substitutional Mo at the W site in a freestanding 2H-WS2 monolayer under a tensile biaxial strain of 4%; dielectric-dependent range-separated hybrid r2SCAN; thermodynamically stable charge state with the Fermi level at mid-gap 0.00 e; only stable defect charge 0.00 e